[GGA-PBEsol] MgPb3Se2Te2 (R3m), -3% (10-10) biaxial strain, out-of-plane dimension fixed: energy relative to the unstrained structure = 20.68 meV/atom, average in-plane stress (σ_xx + σ_yy)/2 (tensile > 0) = -4.089 GPa
[SevenNet-l3i5 (machine-learned potential)] ScBi2O4Cl (P4/mmm): second-order elastic constant C44 = 16.73 GPa, Poisson's ratio (Hill) = 0.302, polycrystalline longitudinal elastic wave velocity v_l = 4.111 km s⁻¹, polycrystalline transverse sound velocity = 2.189 km s⁻¹, Debye temperature from elastic wave velocities = 286.9 K
[DFT-LDA] Zr2WGe6 (C222): cell volume per atom = 16.3 A^3/atom
[optPBE-vdW] NiCu6Zn (P4/mmm): formation energy from the elements = -0.03 eV/atom